Computed values

PBEsol gives Cd3BeS3Se (space group R3m) (remark: doubtful) a hole effective mass (harmonic mean over directions) of 0.882 m₀.